DFT results

compound, symmetry, theory, formation energy referenced to the P-4m2 phases of AgGaTe₂ and AgGaSe₂ [meV/atom]
Ga₂Ag₂TeSe₃, Fmm2, AM05, 7.142